| formula | system | functional | remark | result |
|---|---|---|---|---|
| gaseous Mo(vtms)(CO)4 | name: tetracarbonyl(vinyltrimethylsilane)molybdenum | B2GP-PLYP-D3(BJ)//ωB97X-D3(BJ) | not checked against measurements | anion vertical detachment energy 2.12 eV |
| gaseous Sn(Me-amd)2 | name: bis(N,N'-dimethylacetamidinato)tin | ωB97M-V//ωB97X-D3(BJ) | not checked against measurements; the ion is at best metastable | VDE of the rearranged anion 1.66 eV |
| gaseous Y(EtCp) | name: (ethylcyclopentadienyl)yttrium | CCSD(T)//ωB97X-D3(BJ) | not checked against measurements | anion vertical detachment energy 0.36 eV |
| gaseous BCl2(hmds) | name: (bis(trimethylsilyl)amino)dichloroborane | PBE0-D3(BJ)//ωB97X-D3(BJ) | not checked against measurements; the ion is at best metastable | anion vertical detachment energy 1.59 eV |